Computed values

Sn$_{2}$NiF$_{6}$ (P-3, No. 147) was studied in rVV10, where its calculated VBM–CBM gap equals 1.54 eV.